First-principles data

When NiNbBaAs₂ in I4̄m2, #119 is calculated with DFT-r2SCAN, the volume is 22.2 Å3/atom.